Simulation summary

Rb₇Th₂P₆Se₂₁ [P1̄, No. 2]
functional: r2SCAN+rVV10
enthalpy of formation: -0.97 eV atom⁻¹

Ti₄CuZn intermetallic [P4/mmm, No. 123]
functional: r²SCAN
enthalpy of formation: -0.15 eV atom⁻¹

PaTi₄S₈ (protactinium titanium sulfide) [R3̄m, No. 166]
functional: r²SCAN
enthalpy of formation: -1.70 eV atom⁻¹

BiCu₂O₂(AsO₄) [Pnma, No. 62]
functional: r²SCAN
enthalpy of formation: -1.15 eV atom⁻¹